Computed values

revTPSS predicts that ordered Al0.5In0.5N (110) in No. 123 (thickness t = 4.4 Å) has an ionization potential of 3.7 eV.